Calculated properties

r²SCAN gives an O atom (bonded to 1 In and 2 Ga; 3.88 Å from the defect) at interstitial H (charge -1; as a hydroxyl; nearest metals In at 2.5 Å, Ga at 2.6 Å, Ga at 2.7 Å, In at 2.8 Å and Ga at 2.9 Å) in am-InGaZnO4 (remark: not checked against measurements; a learned potential made the glass; metals trap two of the electrons, and in HSE06 such forms are almost never as stable as charge +1; without the cell's charged background, about 0.2 eV higher per unit of positive charge; with the core hole its sign may differ) an initial-state O 1s binding-energy shift (relative to its element's mean in the defect-free film) of 0.43 eV and an initial-state O 1s binding-energy shift (relative to the same atom without the defect) of -0.04 eV.